Simulation summary

Formula  Case  Method  Remark  q for E_VBM ≤ EF ≤ E_CBM in a-InGa3Zn2O8 [e]
V_O near the a-HfO2/a-InGa3Zn2O8 interface  0.7 Å deep in a-InGa3Zn2O8, measured from interface 1  r²SCAN  one site in one model; shallow levels aren't counted; a nearby site is lower; a lower state of another sort isn't counted; a lower structure may be missing  2